Computed values

Q: What does rev-vdW-DF2 give for LaZrN₂ [R3̄m] (+1.5% (0001) biaxial strain)?
A: The electronic density of states near the Fermi level (within about 0.2 eV) is 0.272 states/eV per atom, the mean Fermi velocity ⟨vF⟩ is 7.304 10⁵ m/s, the strain energy is 6.023 meV/atom and the average in-plane stress (tensile positive) is 4.482 GPa.

Q: What does DFT (r2SCAN) give for MnFe₂Cd [P4/mmm] (remark: without LO-TO splitting)?
A: The highest-frequency Γ mode without LO–TO splitting is 249 cm-1.

Task: estimate the DFT (r2SCAN) result for HgCu₇ [Fm3̄m].
Answer: K0 147 GPa

Task: estimate the SevenNet-l3i5 (machine-learned potential) result for Nb₄MoSi₃ [I4/mcm].
Answer: G_VRH 77.94 GPa, E_VRH 205.5 GPa, second-order elastic constant C11 333.9 GPa, second-order elastic constant C12 112.7 GPa, second-order elastic constant C13 133.8 GPa and second-order elastic constant C33 270.2 GPa

Task: estimate the PET-OMAD-S (machine-learned potential) result for In₄B₃As₇ [R3m] (remark: without LO-TO splitting).
Answer: highest-frequency Γ mode without LO–TO splitting 610 cm-1

Task: estimate the DD-PBE0 result for Ta₂Co₂AlSb [I4̄2d].
Answer: calculated lowest direct bandgap 1.099 eV

Task: estimate the AM05 result for RbCuZnS₂ [Cmme].
Answer: V/N 23 Å³/atom

Q: What does r2SCAN+D3(BJ) give for Nb4S6TeSe [Pm]?
A: The electronic density of states near the Fermi level (within about 0.4 eV) is 0.646 states/eV per atom.

Q: What does DFT-PBEsol give for ScAl2Ga2N5 [C2] (remark: doubtful: it relaxed to a cell whose proportions differ from the given one's by over 8%)?
A: The hole effective mass (harmonic mean over directions) is 1.730 m_e and the total energy with respect to the Imm2 configuration with 40% unlike-atom pairs is 4.338 meV/atom.

Task: estimate the SevenNet-l3i5 (machine-learned potential) result for Sr₂CuWO₆ [C2/m].
Answer: lowest Γ-point phonon frequency excluding acoustic modes (imaginary reported as negative) 83.95 cm-1

Task: estimate the DFT-PBEsol result for HfW₂N₃ [P2₁/m].
Answer: mean distance between the tungsten site and the 6 closest atoms 2.194 Å

Task: estimate the DFT (r2SCAN) result for InB₂N₃ [P6₃/m].
Answer: me* 0.31 m_e